At the HSE06+D3 level, an isolated sheet of InGeTe3 in R-3, no. 148 (2-layer stack) shows a calculated energy gap of 1.47 eV. According to TM, the neutral Ag vacancy (site 1 of 2) in MgAg6Bi intermetallic in P-6m2, no. 187 (simulation box of 24 atoms) has a DOS near EF (about ±0.4 eV) of 0.347 states/eV per atom. According to r2SCAN, VNi6In in P4/mmm has a volume of 11.7 Å³ per atom. At the HSE06 level, In3NP2(110) in Cmc21, no. 36 (11.5 Å slab) shows an electron affinity of 4.15 eV. At the MACE-MPA-0 (machine-learned potential) level, Sc5CoAg4 in P4/mmm shows a volume of 19.3 Å³ per atom. According to r2SCAN, a substitutional Ru impurity at the Co site (site 4 of 7) in Co7Ni2Cu intermetallic in P3m1, no. 156 (Ru doping level: 4.76%) has an a-axis length of 2.484 Å, a lattice parameter c of 20.35 Å, an average of the 12 shortest interatomic distances from the doping site of 2.503 Å and a volumetric strain based on volume per atom of 1.398 %. At the r2SCAN level, the (100) surface of Nb5In2 in C2/m (14.9 Å film) shows a surface energy σ of 2.02 J/m^2. According to HISS, the neutral S vacancy (site 5 of 6) in a sheet of Sb3AsS6 (simulation box of 40 atoms) has a calculated largest eigenvalue gap in the neighborhood of the Fermi level of 1.399 eV and a calculated E_LUMO − E_HOMO of 1.399 eV. According to LDA, the neutral Sn vacancy (site 6 of 7) in tin germanide (Sn7Ge9) in P1, no. 1 (32-atom supercell, Sn-rich conditions) (remark: doubtful: it includes the strain energy of another functional's geometry) has a formation energy E_f of 2.27 eV. At the vdW-DF3-opt2 level, a substitutional Pd impurity at the Ge site in Cu2GeS3 in Cm, no. 8 (sublattice concentration 1/5) shows a DOS near EF (about ±0.4 eV) of 0.302 states/eV per atom. According to r2SCAN+D3(BJ), Sb4ScBi3Se6Te6 in Pm, no. 6 has a volume of 30.3 Å³ per atom. According to r2SCAN+D3(BJ), a neutral Sb-on-In antisite in In2Al5Sb7 in I-4m2 (28-atom cell, from the pure elements) (remark: doubtful: it includes the strain energy of another functional's geometry) has a formation energy E_f of 1.88 eV. At the HSE06 level, the (110) facet of IrCoCuAl intermetallic in F-43m, no. 216 (4.1 Å slab) shows a calculated energy gap of 0.00 eV. At the r2SCAN level, Nb4Co6GaGe in P-6m2 shows a calculated energy gap of 0.00 eV. According to LAK, GaZnNO in Pmc21, no. 26 has a calculated minimum direct band gap of 1.946 eV. At the HSE06 level, the (100) facet of titanium vanadium oxide (TiVO4) in Pmma, no. 51 (5.7 Å slab) (remark: doubtful: the result may have an error that comes from the set-up or the analysis) shows a largest atomic spin magnetic moment of 0.989 μB. At the r2SCAN level, Hg3Zn3SeTe5 in Pm shows an a-axis length of 6.271 Å, a cell length b of 4.430 Å and a lattice parameter c of 13.29 Å. At the PBEsol level, the neutral U vacancy in UPdGa intermetallic in P31m, no. 157 (simulation box of 27 atoms) shows a mean outward displacement of first-shell atoms from the defect site of -0.027 Å and a greatest distance moved by any host atom of 0.137 Å. At the LDA level, Au substituting for Mg in CaMgAg4 in F-43m (1 in 4) (remark: doubtful: it includes the strain energy of another functional's geometry) shows an energy of substitution of -0.03 eV. According to r2SCAN, W substituting for Fe (next to 4 Fe and 4 Si) in Fe3Si in Fm-3m (1 in 24) has a DOS near EF (about ±0.4 eV) of 0.709 states/eV per atom, a spin polarisation near the Fermi level of -37.92 %, a net spin magnetic moment per cell of 50.1 μB and a largest atomic spin magnetic moment of 2.752 μB. At the HSE06 level, the (11-20) facet of ZrAuGa intermetallic in P-6m2, no. 187 (4.3 Å slab) (remark: doubtful: it includes the strain energy of another functional's geometry) shows a surface energy σ of 1.63 J/m^2. According to AM05, a neutral Al-on-Cu antisite (next to 6 Al, 4 Cu and 2 Ni) in NiCu5Al4 in Cm (30-atom cell, from the pure elements) (remark: doubtful: it includes the strain energy of another functional's geometry) has a formation energy E_f of 0.16 eV. At the HSE06 level, Pb substituting for Ba in BaOsF6 in R-3m (1 in 4) (remark: doubtful) shows a calculated largest eigenvalue gap in the neighborhood of the Fermi level of 2.168 eV. According to MACE-MPA-0 (machine-learned potential), barium silver bismuth sulfide (Ba2Ag5BiS6) in C2/m, no. 12 has a formation enthalpy of -0.72 eV atom⁻¹. At the PBEsol level, the neutral Co vacancy (next to 12 Co) in Co7Cu intermetallic in Fm-3m, no. 225 (simulation box of 32 atoms) shows a DOS near EF (about ±0.4 eV) of 1.170 states/eV per atom, a spin polarisation near the Fermi level of -68.09 % and a largest atomic spin magnetic moment of 1.737 μB. According to PBEsol, a substitutional Zr impurity at the Lu site in LuPtAl intermetallic in Pnma, no. 62 (sublattice concentration 1/8) has an energy of substitution of 0.45 eV. At the HSE06 level, a (001)-oriented film of magnesium ruthenium oxide (MgRuO4) (~8 Å thick ({101} of the parent tetragonal lattice), outermost O replaced by S) shows a largest atomic spin magnetic moment of 1.075 μB. At the r2SCAN level, a substitutional La impurity at the Y site (10-fold site) in yttrium nickel germanide (Y2NiGe6) in Pm, no. 6 (sublattice concentration 1/8) shows an a-axis length of 3.980 Å, a cell length b of 4.067 Å, a lattice parameter c of 10.97 Å, an average of the 10 shortest interatomic distances from the doping site of 3.109 Å and a volumetric strain based on volume per atom of 1.508 %. According to HSE06, the (11-20) facet of titanium niobium nitride (TiNb2N3) in P-6m2, no. 187 (5.8 Å slab) (remark: doubtful: it includes the strain energy of another functional's geometry) has a surface energy σ of 2.91 J/m^2. At the PBEsol level, Sr5Ga2Bi intermetallic in I4/mcm, no. 140 shows a DOS near EF (about ±0.4 eV) of 0.831 states/eV per atom, a shear modulus (VRH average) of 14.45 GPa, an isotropic Young's modulus in the Voigt–Reuss–Hill (VRH) scheme of 36.80 GPa, a second-order elastic constant C11 of 43.95 GPa, a second-order elastic constant C12 of 17.54 GPa and a second-order elastic constant C13 of 23.06 GPa. According to r2SCAN, a substitutional Cu impurity at the Hg site in mercury zinc sulfide (Hg2ZnS3) in C2, no. 5 (sublattice concentration 1/8) has a net spin magnetic moment per cell of 1 μB and a largest atomic spin magnetic moment of 0.374 μB. At the PBEsol level, the (110) facet of TiMnRuAl intermetallic in F-43m, no. 216 (8.4 Å slab) shows a vacuum work function of 4.62 eV.